Na<sub>2</sub>BaTa<sub>2</sub>O<sub>7</sub> [I4/mmm, tetragonal], partner: Pd(001), face: (0 0 1) | DFT-r2SCAN | r²SCAN adhesion energy per unit area on palladium (001): 0.53 J m⁻² | W<sub>ad</sub>/W<sub>coh</sub> with Pd(001) (r2SCAN): 0.15 | r2SCAN interface energy with Pd(001): 1.70 J m⁻²